First-principles data

| Compound | Space group | System | Theory | Quadrupole coupling eQVzz/h of ⁷³Ge [MHz] | Field-gradient asymmetry η | Net spin on the atom (in its Voronoi cell) [electrons] | Net d spin on the atom (in its PAW sphere) [electrons] |
|---|---|---|---|---|---|---|---|
| rutile germanium oxide | P42/mnm, No. 136 | silver at the germanium position (Ag_Ge), charge -1, spin 1, about D2h symmetry, nucleus: Ge with 6 O at 1.84 to 1.92 Å, 3.44 Å from the atom with the most spin, mean of 4 alike | HSE | 11.2 | 0.76 | 0.001 | 0.001 |